Computed values

Compound, System, Method, Remark, Result
β-Si3N4(0001) with 6.0 Si-H and 6.0 NH per nm², "O atom (in OH; bonded to H, and to Si of the surface; donating an H bond to N) of reacted O3 (split into OH (with H from the slab, on Si), O (on Si) and O (on N)), coverage 0.67 per nm²", r2SCAN+rVV10, other products may be lower, length of the O–H bond 0.97 Å; d(O–Si_surf) 1.62 Å; H···N distance of the donated hydrogen bond 1.92 Å; height above the topmost non-hydrogen atom of the adsorbate-free surface 1.2 Å
α-quartz SiO2(0001) with a geminal silanol surface concentration of 9.7 × 10¹⁴ cm⁻², "surface O atom (bonded to H and Si, and to S of the adsorbate; donating an H bond to O; 0.2 Å below the adsorbate-free surface's top heavy atom) beside adsorbed atomic S, adsorbed at a surface density of 0.70 × 10¹⁴ per cm²", r2SCAN+rVV10, "at best metastable, as a reacted form is lower", length of the O–H bond 1.06 Å; length of the O–Si bond 1.67 Å; surface–adsorbate O–S bond length 1.81 Å; H···O distance of the donated hydrogen bond 1.42 Å
H-terminated Ge(100)-(2×1) (one H per dimer atom), "O atom (in HO3Ru; bonded to H and Ru, and to Ge of the surface) of reacted RuO4 (split into GeHO3Ru (with GeH from the slab, on Ge) and O (on Ge)), adsorbed at a surface density of 0.78 × 10¹⁴ per cm²", r2SCAN+rVV10, other products may be lower, length of the O–H bond 0.97 Å; length of the O–Ru bond 2.04 Å; d(O–Ge_surf) 2.04 Å; height above the topmost non-hydrogen atom of the adsorbate-free surface 2.0 Å
hydroxylated (0001) surface of hexagonal La2O3 with 10.0 OH groups per nm², "O atom (bonded to H and C, and to La of the surface; donating an H bond to O) of intact adsorbed MeOH, adsorbed at a surface density of 0.83 × 10¹⁴ per cm²", r2SCAN+rVV10, "one of several forms of this termination; the surface is metastable, as it has a lower form; a bond of the surface opens", length of the O–H bond 1.02 Å; length of the O–C bond 1.42 Å; d(O–La_surf) 2.66 Å; H···O distance of the donated hydrogen bond 1.52 Å; height above the topmost non-hydrogen atom of the adsorbate-free surface 0.7 Å